Computed values

Within harmonic transition-state theory on optB88-vdW//rev-vdW-DF2, the formation of Al(CH3)Cl* and CH3* from Al(CH3)2Cl* on the Al/Sc-terminated (111) facet of Al3Sc already carrying 10.3 Sc adatoms per nm² (surface cell area 1.16 nm²) (remark: the same calculation in rev-vdW-DF2 missed its lab check on clean surfaces' barriers; the barrier may be too high, as the path starts above the reactants' lowest state; may be too fast, as any rise to the separated fragments isn't counted) is found to have a base-10 logarithm of the reactive sticking coefficient at 300 °C of 0.0. chlorine at the coincidence-lattice interface between the (001) faces of W and TiN (0.80 nm² of interface per solute atom, surface cell ratio 8:9, relative rotation 45°, residual TiN strain -0.2% / -0.2%) was studied in DFT (r2SCAN) (remark: this method missed its lab check; an idealized interface, with no sites tried inside the TiN; a lower, rearranged form isn't counted), where its Rice-Wang ΔW_sep per solute, solute retained on the cleaved TiN surface (< 0 embrittling) equals -3.02 eV and its areal change in work of separation caused by the solute (negative if embrittling), solute on the TiN fracture surface equals -0.60 J/m2.